In$_2$AlGa$_3$As$_4$P$_2$ in Cm by HSE -> formation energy -0.42 eV/atom
ZrRhAs in F$\bar{4}$3m by r²SCAN -> formation energy -1.16 eV/atom
Mg2SeTe in P4/mmm by vdW-DF2 -> formation energy -1.03 eV/atom
SrMnRhAs2 in F222 by HSE (remark: doubtful: it relaxed to a cell whose proportions differ from the given one's by over 8%) -> formation energy -0.84 eV/atom
TiCoAl$_5$ in P4/mmm by DFT-LDA -> formation energy -0.47 eV/atom
Hf3N4 in R-3m by LAK (remark: doubtful: it includes the strain energy of another functional's geometry) -> formation energy -1.81 eV/atom
RhNiAl$_2$ in P4/mmm by GGA-PBEsol -> formation energy -0.86 eV/atom
KRbGa$_2$Te$_4$ in I422 by DFT-LDA -> formation energy -0.69 eV/atom
Rb$_3$TeO$_3$F$_3$ in R3 by SevenNet-l3i5 (machine-learned potential) -> formation energy -1.99 eV/atom
hexagonal WSi$_2$ in P6$_2$22 by HSE -> formation energy -0.30 eV/atom; vs experimental value: WSi2 (I4/mmm): formation enthalpy = -94.1 kJ/mol, or -0.325 eV/atom (298 K)
Rb$_2$PdH$_4$ in P4$_2$/mnm by SOGGA (remark: doubtful: it includes the strain energy of another functional's geometry) -> formation energy -0.28 eV/atom
SnPt$_3$Ge$_2$ in P6/mmm by r²SCAN -> formation energy -0.21 eV/atom
HfZrSiGeO$_8$ in I$\bar{4}$m2 by GGA-PBEsol -> formation energy -2.93 eV/atom
RbNaBe$_2$P$_2$ in P4mm by r²SCAN -> formation energy -0.50 eV/atom
Sr$_2$BiH$_2$ in I4/mmm by SevenNet-0 (machine-learned potential) (remark: doubtful: it relaxed to a cell whose proportions differ from the given one's by over 8%) -> formation energy -0.72 eV/atom
NiSi$_2$P$_3$ in Imm2 by r²SCAN -> formation energy -0.32 eV/atom